First-principles data

compound & space group & case & theory & remark & result \\
\hline
In$_2$TeSe & R3m, rhombohedral & 2D form, 2 monolayers & PBE+D4 & - & calculated bandgap 0.79 eV \\
Sb4S3Se3 & P2/m & - & PET-MAD-S 1.6+D3(BJ) (machine-learned potential) & - & atomic volume 25.9 Å3/atom \\
NiPtV & Imm2, orthorhombic & (100) face, 4.0 Å thick & GGA-PBEsol & - & mean density of states in a window of roughly ±0.2 eV centred on E$_F$ 1.518 states/eV per atom \\
In2GaAlP4 & P3m1 & (11-20) surface, 8.1 Å film & GGA-PBE & - & mean nearest-neighbour distance 2.418 Å; vertical distance between the film's topmost and bottommost nuclei 6.855 Å; minimum distance between any two atoms 2.308 Å \\
Al$_4$InP$_3$As$_2$ & Imm2, orthorhombic & - & MACE-MPA-0 (machine-learned potential) & - & lowest zone-center optical phonon frequency (negative if imaginary) 64.01 cm-1 \\
HgMnSeTe & P3m1, trigonal & (11$\bar{2}$0) face, 6.6 Å thick & LDA & not the ground state & magnetic moment per atom 1.25 Bohr magnetons per atom \\
TaSi3C4 & P3m1 & neutral Ta vacancy, 32-atom cell & GFN1-xTB (tight binding) & - & mean density of states in a window of roughly ±0.4 eV centred on E$_F$ 0.273 states/eV per atom \\
WMoScCsO$_8$ & P3m1, trigonal & - & r²SCAN & - & polycrystalline transverse sound velocity 2.187 km s⁻¹; elastic Debye temperature θ$_D$ 265.9 K \\